Simulation summary

baddeleyite-type hafnia, substitutional Sc on the Hf site neighboring substitutional Sn on the Hf site, charge 0, spin 1/2, about C1 symmetry, nucleus: O with 2 Hf at 2.02 to 2.10 Å and 1 Sc at 2.05 Å, 2.76 Å from the atom with the most spin by HSE06 => isotropic ¹⁷O hyperfine constant A_iso -5.62 MHz, anisotropic ¹⁷O hyperfine coupling constant b (A∥ = a + 2b) -5.40 MHz, ¹⁷O nuclear quadrupole coupling e²Qq/h 0.68 MHz, η_EFG 0.33, atomic spin population (Voronoi partitioning) 0.030 electrons, s-orbital spin population in the atom's PAW sphere 0.001 electrons
HfZrO4 (HZO) (Pc), substitutional Al on the Zr site neighboring substitutional Ta on the Hf site, polar orthorhombic phase, Hf and Zr in alternate (001) planes, charge -1, spin 1/2, about C1 symmetry, nucleus: O with 2 Zr at 2.10 to 2.22 Å, 1 Ta at 2.16 Å and 1 Hf at 2.25 Å, 2.16 Å from the atom with the most spin by PBEsol on HSE06 geometries => isotropic ¹⁷O hyperfine constant A_iso 0.63 MHz, anisotropic ¹⁷O hyperfine coupling constant b (A∥ = a + 2b) -4.13 MHz, ¹⁷O nuclear quadrupole coupling e²Qq/h -1.88 MHz, atomic spin population (Voronoi partitioning) 0.040 electrons
sapphire (aluminum oxide), substitutional Na on the Al site, charge -1, spin 1/2, about C1 symmetry, nucleus: O with 4 Al at 1.87 to 2.04 Å, 2.18 Å from the atom with the most spin by r²SCAN on HSE06 geometries (remark: in a test radical the isotropic part was over 25% off the all-electron value) => isotropic ¹⁷O hyperfine constant A_iso -59.9 MHz, anisotropic ¹⁷O hyperfine coupling constant b (A∥ = a + 2b) -45.0 MHz
baddeleyite (zirconium dioxide), substitutional F on the O site neighboring substitutional Ti on the Zr site, charge 0, spin 1/2, on the O site with 3 Zr at a mean 2.09 Å, about C1 symmetry, nucleus: O with 1 Ti at 2.03 Å and 2 Zr at 2.05 to 2.11 Å, 2.03 Å from the atom with the most spin by PBEsol on HSE06 geometries => isotropic ¹⁷O hyperfine constant A_iso 5.12 MHz, anisotropic ¹⁷O hyperfine coupling constant b (A∥ = a + 2b) -1.64 MHz, ¹⁷O nuclear quadrupole coupling e²Qq/h -1.22 MHz, atomic spin population (Voronoi partitioning) 0.015 electrons
zircon-type ZrSiO4, Zr vacancy, charge -1, spin 1/2, about C1 symmetry, nucleus: O with 1 Si at 1.63 Å and 2 Zr at 2.13 to 2.34 Å, 2.76 Å from the atom with the most spin by HSE06 (remark: this charge is never the stable one; the state is in doubt) => isotropic ¹⁷O hyperfine constant A_iso -6.29 MHz, anisotropic ¹⁷O hyperfine coupling constant b (A∥ = a + 2b) -5.54 MHz, atomic spin population (Voronoi partitioning) 0.029 electrons, s-orbital spin population in the atom's PAW sphere 0.001 electrons, atomic p spin population ρp (PAW sphere) 0.026 electrons
monoclinic gallium(III) oxide, substitutional Cl on the O site neighboring substitutional Li on the Ga site, charge +1, spin 1, on the Ga site with 4 O at a mean 1.84 Å and the O site with 3 Ga at a mean 1.91 Å, about Cs symmetry, nucleus: O with 3 Ga at 1.86 to 2.04 Å, 2.4 Å from the atom with the most spin, mean of 2 alike by r²SCAN on HSE06 geometries (remark: in a test radical the isotropic part was over 25% off the all-electron value) => isotropic ¹⁷O hyperfine constant A_iso -25.6 MHz, anisotropic ¹⁷O hyperfine coupling constant b (A∥ = a + 2b) -17.6 MHz
α-quartz silicon dioxide (P3221), substitutional C on the Si site neighboring substitutional Zr on the Si site, charge -1, spin 1/2, about C1 symmetry, nucleus: O with 2 Si at 1.60 Å, 2.72 Å from the atom with the most spin by HSE06 (remark: a lower, rearranged state exists) => isotropic ¹⁷O hyperfine constant A_iso -7.58 MHz, anisotropic ¹⁷O hyperfine coupling constant b (A∥ = a + 2b) -2.37 MHz, ¹⁷O nuclear quadrupole coupling e²Qq/h -5.32 MHz, η_EFG 0.26, atomic spin population (Voronoi partitioning) 0.022 electrons, s-orbital spin population in the atom's PAW sphere 0.001 electrons
cubic Y2O3 (Ia-3), Ge on Y's site next to Hf on Y's site, charge -1, spin 1/2, on the Y site with 6 O at a mean 2.28 Å and the Y site with 6 O at a mean 2.28 Å, about C1 symmetry, nucleus: O with 1 Hf at 2.05 Å and 2 Y at 2.26 to 2.27 Å, 3.18 Å from the atom with the most spin by HSE06 => isotropic ¹⁷O hyperfine constant A_iso -11.7 MHz, anisotropic ¹⁷O hyperfine coupling constant b (A∥ = a + 2b) -2.56 MHz, atomic spin population (Voronoi partitioning) 0.025 electrons, s-orbital spin population in the atom's PAW sphere 0.001 electrons, atomic p spin population ρp (PAW sphere) 0.012 electrons